Crystal; Symmetry; System; Theory; Phonon frequency below which 50% of the heat is carried [cm⁻¹]; Phonon frequency below which 90% of the heat is carried [cm⁻¹]
MoHgO₄; C2/c, no. 15; temp. 600 K; DFT (r2SCAN); 45; 463
ScFeSr₂O₅; Cmc2₁, no. 36; temp. 600 K; r²SCAN+U; 67; 259
ScAs₃O₉; Cc, no. 9; temp. 300 K; DFT (r2SCAN); 40; 158
GaTeF; Pnnm; at 300 K; r²SCAN+rVV10; 35; 86
Ca2WO5; C2; at 300 K; DFT (r2SCAN); 54; 234
MnPr₂BaS₅; I4/mcm, no. 140; temp. 300 K; DFT (r2SCAN); 40; 143
Cu₃O₂H₂F₄; P2₁/c, no. 14; temp. 300 K; DFT (r2SCAN); 54; 166
orthorhombic MoGe₂; -; temp. 300 K; DFT (r2SCAN); 96; 201